formula  space group  theory  remark  result
CsVOBr$_3$Cl  P1  DFT (r2SCAN)  doubtful: it includes the strain energy of another functional's geometry  E$_f$ -1.70 eV/atom
CaPd$_2$Sn  R$\bar{3}$m  BEEF-vdW  -  calculated band-gap energy 0.00 eV